Calculated properties

Q: What does MACE-MPA-0+D3(BJ) (machine-learned potential) give for 1T-HfSe2 (P-3m1)?
A: The atomic volume is 23.9 Å³/atom.

Task: estimate the DFT (PBEsol) result for Ta2W3 (I4/mmm).
Answer: atomic volume 16.3 Å³/atom

Task: estimate the DFT (PBEsol) result for Ge4SSe2Te (P2/m) (at 4.5 GPa).
Answer: atomic volume 20.6 Å³/atom

Task: estimate the DFT (r2SCAN) result for ZrV2CrC4 (R3m) (remark: doubtful).
Answer: atomic volume 9.9 Å³/atom